DFT results

We ran HSE06 on La2AgAuSi2 (space group C2/m) and found that its average volume per atom is 23.4 Å^3/atom.

When a (001)-oriented HfPdAu2 surface (space group Pmmn, #59) (20.0 Å film) is calculated with PBEsol, the calculated VBM–CBM gap is 0.00 eV.

We ran TM on a sheet of Sn3TeSe8 (space group R-3m) (2 layers) and found that its electron affinity χ is 5.33 eV.

We ran PBEsol on a neutral Ni vacancy in Pd3Ni (space group P4/mmm) (32-atom cell) and found that its N(E) within ~0.4 eV of EF is 1.475 states/eV per atom, its spin polarisation near the Fermi level is -32.93 %, its total spin magnetic moment of the cell is 12.88 Bohr magnetons and its highest spin magnetic moment among all atomic sites is 0.940 Bohr magnetons.

We ran MS-B86bl on the point defect Vac(O)^0 (site 2 of 4) in TiSi3O8 (space group Pmmm, #47) (36-atom cell, from the pure elements) (remark: doubtful: it includes the strain energy of another functional's geometry) and found that its defect formation energy is 5.76 eV.

When Lu substituting for Sr in LiSrP (space group P-6m2) (1 in 8) is calculated with PBEsol+D3(BJ) (remark: doubtful: the moment doesn't fit the electron count, so bands are partly filled on this k-mesh), the total spin magnetic moment of the cell is 0.815 Bohr magnetons and the highest spin magnetic moment among all atomic sites is 0.035 Bohr magnetons.

We ran r²SCAN on the point defect Ti(Ta) in ordered Ta0.5Nb0.5W (space group P4/mmm, #123) (1 in 8) and found that its energy of substitution is 0.46 eV.

We ran r²SCAN on Al substituting for Ag in α′-Ag3In (space group Pm-3m) (1 in 24) and found that its average nearest-neighbor distance at the 12-coordinate dopant site is 2.940 angstrom and its relative change in mean atomic volume is -0.126 %.

We ran HISS on ordered SiSe0.75S0.25 (space group C2, #5) and found that its calculated VBM–CBM gap is 0.98 eV.

When a (010)-oriented Rb2CaZn2Se4 surface (space group C2/m, #12) (4.1 Å film) is calculated with HSE06, the electron affinity χ is 1.89 eV.

We ran r²SCAN on a thin (100)-oriented layer of CaAl2Se4 (about 7 Å thick (on the ordered crystal's own axes), with Te for the outermost Se) and found that its calculated smallest valence-to-conduction band gap at the same k-point is 2.920 eV.

We ran r²SCAN on Sb substituting for As (3-fold site) in Ca2AuZn2As3 (space group P63/mmc) (1 in 18) and found that its energy of substitution is 0.67 eV.